| formula | symmetry | case | method | remark | result |
|---|---|---|---|---|---|
| orthorhombic Na3AlTe3 | No. 64 | start: r²SCAN | G₀W₀@r2SCAN | - | least direct gap by G0W0 from r2SCAN 4.05 eV; excess of the least direct gap over the band gap by G0W0 from r2SCAN 0.00 eV |
| orthorhombic BiTi8O7 | No. 65 | - | DFT (r2SCAN) | the magnetic order is undecided | net magnetic moment 0.06 μB/atom |
| monoclinic Y2AlIrMo2O12 | No. 4 | - | hybrid DFT (HSE06) | - | computed least direct gap 1.88 eV |
| monoclinic Gd2O2(SeO4) | No. 15 | - | DFT (r2SCAN) | - | lowest optical vibration at Γ 78 cm⁻¹ |
| Tl2ZrO5 | Pnma | - | DD-r2SCANH with spin-orbit coupling | - | excess of the least direct gap over the band gap by DD-r2SCANH 0.19 eV |
| orthorhombic TiSiTe4 | No. 36 | - | r2SCAN+rVV10 | - | computed band gap 0.43 eV |
| orthorhombic Co3SiN4 | No. 31 | - | DFT (r2SCAN) | - | bulk modulus 179 GPa |
| orthorhombic Ni16CuSn3GePTeSe | No. 44 | - | DFT (r2SCAN) | - | formation energy -0.20 eV/atom |
| tetragonal KAlSi (001) | No. 129 | - | r2SCAN+rVV10 | - | work function 1.57 eV |
| Ga3RhO6 | P21/c | - | DFT (r2SCAN) | - | density 6.30 g/cm³; energy above competing phases 16 meV/atom; cohesive energy 4.88 eV/atom |
| Pb8Cr7OsO32 | P1 | element: Os | DFT (r2SCAN) | - | mean screening shift of Os 4f7/2 0.99 eV |
| LaTiGe3 | P63/mmc | - | DFT (r2SCAN) | - | volume 20.4 Å³/atom |
| cubic RbKSe | No. 216 | - | DFT (r2SCAN) | - | computed band gap 2.34 eV |
| Pt2Ti5N4 | P-3m1 | - | DFT (LDA) | - | volume 10.7 Å³/atom |
| rhombohedral Sc2GeTe | No. 166 | point defect H_{i} | DFT (r2SCAN) | in a cell of 12 atoms | binding energy of one added H atom -0.39 eV; volume that one added H atom takes up 1.0 Å³ |
| cubic GaAl3As4 (110) | No. 215 | - | DFT (r2SCAN) | on (110), N next to Al and Ga, H to As | energy of NH3's fragments side by side in r2SCAN -2.71 eV |